Crystal & Symmetry & Case & Theory & Remark & Result \\
\hline
substitutional Nb at a site 4.6 Å below the W(100) surface & - & - & rev-vdW-DF2 & this method missed its lab check on pure metals & E$_{sub}$ (Nb replacing W, solid Nb and W as references) -0.17 eV \\
gas-phase dissociation Co(CO)(NO)(thf) → Co(NO)(thf) + CO & - & thf: tetrahydrofuran & B2GP-PLYP-D3(BJ)//ωB97X-D3(BJ) & not checked against measurements & ΔE$_{diss}$(0 K) 1.09 eV \\
HfZrO$_{4}$ & No. 65 & copper-on-zirconium substitution ($\mathrm{Cu_{Zr}}$) & DD-RSH-CAM & - & shortest Cu–O separation, defect charge -2 2.07 Å; displacement of Cu from the lattice site in charge state -2 0.01 Å; shortest Cu–O separation, defect charge -3 2.16 Å; displacement of Cu from the lattice site in charge state -3 0.27 Å \\
reaction Ru(PhEt)(chd)* → Ru(PhEt)* + chd* on Ru(0001) precovered with 0.6 PhEt per nm² & - & 1.59 nm² cell, PhEt: ethylbenzene, chd: 1,3-cyclohexadiene & optB88-vdW//rev-vdW-DF2 & the same calculation in rev-vdW-DF2 missed its lab check on clean surfaces' barriers; the barrier may be too high, as the path starts above the reactants' lowest state; the clean surface's value is doubtful; further bonds break past the saddle; it binds differently on the clean surface & coverage-induced shift of the transition-state energy from its clean-surface value, both relative to the gas phase 2.45 eV \\